Calculated properties

PBEsol ΔSCF on r2SCAN+rVV10 geometries predicts that a Cl atom (in Cl2HHfO2; bonded to Hf; one of 2 alike) of the adsorbed product of the step O-HfCl3* + H2O2 → O-HfCl2(OOH)* + HCl (earlier: HfCl4 binds at O-H and loses Cl as HCl) on α-cristobalite SiO2(101) with 4.9 Q³ silanols/nm² (at a coverage of 0.61/nm²) (remark: its lab check passed, but had no case like this; the product may have lower forms) has a core-level Cl 2p3/2 binding energy (from the vacuum level of the adsorbate-free surface, calibrated to one measured line) of 204.83 eV.
PBEsol ΔSCF on r2SCAN+rVV10 geometries gives a Cl atom (bonded to Si of the surface; 1.6 Å above the adsorbate-free surface's top heavy atom) of reacted InCl3 (split into In (on Si) and 3 × Cl (on Si)) on Si(100)-p(2×2) (clean, buckled dimers) (at a coverage of 0.85/nm²) (remark: its lab check passed, but had no case like this; other products may be lower) a core-level Cl 2p3/2 binding energy (from the vacuum level of the adsorbate-free surface, calibrated to one measured line) of 203.69 eV.
r2SCAN ΔSCF on r2SCAN+rVV10 geometries predicts that a Cl atom (in AlClHO; bonded to Al; accepting an H bond from O) of the adsorbed product of the step O-AlCl2* + H2O → O-AlCl(OH)* + HCl (earlier: AlCl3 monomer binds at O-H and loses Cl as HCl) on hydroxyl-terminated α-Al2O3(0001) at a bridging OH coverage of 15.3 nm⁻² (at a coverage of 0.73/nm²) (remark: its lab check passed, but had no case like this; the product may have lower forms) has a core-level Cl 2p3/2 binding energy (from the vacuum level of the adsorbate-free surface, calibrated to one measured line) of 202.43 eV.
r2SCAN ΔSCF on r2SCAN+rVV10 geometries gives a Cl atom (bonded to Al, and to Zn of the surface; accepting an H bond from O) of intact adsorbed AlMe2Cl on amorphous InGaZnO4 with 6.9 OH groups/nm² (at a coverage of 0.86/nm²) (remark: its lab check passed, but had no case like this; one small patch, and a learned potential made the glass; the surface is metastable, as it has a lower form; a bond of the surface opens) a core-level Cl 2p3/2 binding energy (from the vacuum level of the adsorbate-free surface, calibrated to one measured line) of 204.10 eV.
PBEsol ΔSCF on r2SCAN+rVV10 geometries gives a Cl atom (bonded to Si and Co of the surface) of reacted TaCl5 (split into Cl3Ta (on Co and Si), Cl (on Si) and Cl (on Co and Si)) on clean Si-Co-Si trilayer-terminated CoSi2(111) (at a coverage of 0.91/nm²) (remark: its lab check passed, but had no case like this; other products may be lower) a core-level Cl 2p3/2 binding energy (from the Fermi level, calibrated to one measured line) of 198.80 eV.
RPBE ΔSCF on r2SCAN+rVV10 geometries gives a Cl atom (bonded to Si) of intact adsorbed SiCl2 on Ru(0001), with a quarter layer of O in hcp hollows (2×2) (coverage 0.99 per nm²) (remark: its lab check passed, but had no case like this; a bond of the surface opens) a core-level Cl 2p3/2 binding energy (from the Fermi level, calibrated to one measured line) of 199.00 eV.
PBEsol ΔSCF on r2SCAN+rVV10 geometries gives a Cl atom (in Cl4W; bonded to W; one of 2 alike) of reacted WCl6 (split into Cl4W (on Al and Ru) and 2 × Cl (on Al and Ru)) on clean RuAl(110) (at a coverage of 1.00/nm²) (remark: its lab check passed, but had no case like this; other products may be lower) a core-level Cl 2p3/2 binding energy (from the Fermi level, calibrated to one measured line) of 198.72 eV.
PBEsol ΔSCF on r2SCAN+rVV10 geometries predicts that a Cl atom (in Cl3Hf; bonded to Hf, and to Co of the surface) of the adsorbed product of the step HfCl4 → HfCl3* + Cl* on adsorbate-free Co (0001) facet (at a coverage of 1.19/nm²) (remark: its lab check passed, but had no case like this; the product may have lower forms) has a core-level Cl 2p3/2 binding energy (from the Fermi level, calibrated to one measured line) of 198.87 eV.
r2SCAN ΔSCF on r2SCAN+rVV10 geometries predicts that a Cl atom (bonded to 2 Ir of the surface) of reacted SiMeCl3 (split into CH3Cl2Si (on Ir and O) and Cl (on Ir)) on p(2×2)-O/Ir(111) (0.25 ML, fcc hollow) (at a coverage of 0.98/nm²) (remark: its lab check passed, but had no case like this; other products may be lower) has a core-level Cl 2p3/2 binding energy (from the Fermi level, calibrated to one measured line) of 198.08 eV.
RPBE ΔSCF on r2SCAN+rVV10 geometries predicts that a Cl atom (bonded to Al of the surface) of the adsorbed product of the step MoCl4* → MoCl3* + Cl* (earlier: MoCl5 dissociates at its bond to Cl) on adsorbate-free Al (111) facet (at a coverage of 0.91/nm²) (remark: its lab check passed, but had no case like this; the product may have lower forms) has a core-level Cl 2p3/2 binding energy (from the Fermi level, calibrated to one measured line) of 198.52 eV.
PBEsol ΔSCF on r2SCAN+rVV10 geometries gives a Cl atom (in Cl4Si2; bonded to Si, and to Zr of the surface) of reacted Si2Cl6 (split into Cl4Si2 (on O and Zr) and 2 × Cl (on Zr)) on bare m-ZrO2(-111) surface (at a coverage of 0.75/nm²) (remark: its lab check passed, but had no case like this; other products may be lower) a core-level Cl 2p3/2 binding energy (from the vacuum level of the adsorbate-free surface, calibrated to one measured line) of 205.53 eV.
HSE06 ΔSCF on r2SCAN+rVV10 geometries gives a Cl atom (bonded to Si of the surface) of reacted SiMe3Cl (split into C3H9Si (on Ge) and Cl (on Si)) on bare Si0.5Ge0.5(100) in the p(2×2) buckled-dimer reconstruction (at a coverage of 0.82/nm²) (remark: its lab check passed, but had no case like this; one random arrangement of the alloy; other products may be lower) a core-level Cl 2p3/2 binding energy (from the vacuum level of the adsorbate-free surface, calibrated to one measured line) of 203.83 eV.
r2SCAN ΔSCF on r2SCAN+rVV10 geometries predicts that a Cl atom (bonded to In, and to Al of the surface; one of 2 alike) of intact adsorbed InCl3 on clean NiAl(110) (at a coverage of 1.08/nm²) (remark: its lab check passed, but had no case like this) has a core-level Cl 2p3/2 binding energy (from the Fermi level, calibrated to one measured line) of 198.29 eV.
PBEsol ΔSCF on r2SCAN+rVV10 geometries predicts that a Cl atom (in C3H7Cl2Si; bonded to Si; one of 2 alike) of reacted Si(nPr)Cl3 (split into C3H7Cl2Si (on O) and Cl (on Mo)) on Mo(110), with half a layer of O in threefold hollows (2×1) (coverage 0.89 per nm²) (remark: its lab check passed, but had no case like this; other products may be lower) has a core-level Cl 2p3/2 binding energy (from the Fermi level, calibrated to one measured line) of 200.03 eV.
HSE06 ΔSCF on r2SCAN+rVV10 geometries predicts that a Cl atom (no bond to the surface; accepting 3 H bonds from O) of reacted HfCl4 (split into Cl3Hf (on O) and Cl (with no bond to the surface)) on AlN(0001), with OH on three in four of the top Al atoms and H2O on the rest (coverage 1.00 per nm²) (remark: its lab check passed, but had no case like this; the slab has an unscreened polarization field; the surface is metastable, as it has a lower form; the slab's own field lowers the top's lines by roughly 0.55 eV against the substrate's; other products may be lower) has a core-level Cl 2p3/2 binding energy (from the vacuum level of the adsorbate-free surface, calibrated to one measured line) of 202.06 eV.
RPBE ΔSCF on r2SCAN+rVV10 geometries gives a Cl atom (bonded to Si, and to Ti of the surface; one of 2 alike) of intact adsorbed SiCl4 on bare C54-TiSi2(001) (coverage 0.64 per nm²) (remark: its lab check passed, but had no case like this; the thin slab distorts; the surface is metastable, as it has a lower form; at best metastable, as a reacted form is lower) a core-level Cl 2p3/2 binding energy (from the Fermi level, calibrated to one measured line) of 200.86 eV.